benzene adsorbed on fluorinated α-Al2O3(0001), with 15.3 bridging F per nm², 0.73 intact molecules per nm² | HSE06-D3//r²SCAN+rVV10 (remark: not checked against measurements) | adsorption energy, defined as E(adsorbate/surface) − E(surface) − E(free adsorbate) -0.45 eV
Cu(111) with adsorbed TaBr5 and no other surface species or termination layer, 1.14 intact molecules per nm² | r²SCAN+rVV10 (remark: this method missed its lab check) | adsorption energy, defined as E(adsorbate/surface) − E(surface) − E(free adsorbate) -2.38 eV
gas-phase ion-pair formation e⁻ + Ga(OMe)2 → Ga(OMe)⁺ + OCH3⁻ + e⁻ | ωB97M-V//ωB97X-D3(BJ) (remark: not checked against measurements) | thermochemical threshold at 0 K 8.84 eV
aqueous conversion of [Fe(C6H4NO2)(H2O)4]²⁺ (octahedral, sextet, ligand bound by 1 carboxyl O and 1 ring N) to [Fe(C6H5NO2)(OH)(H2O)3]²⁺ (octahedral, sextet, ligand bound by 2 carboxyl O, protonated at ring N), balanced by liquid water; ligand, in any protonation state: picolinate | ωB97M-V/SMD//B3LYP-D4 with no outer waters (remark: not checked against measurements) | ΔG°(25 °C) 21.1 kJ/mol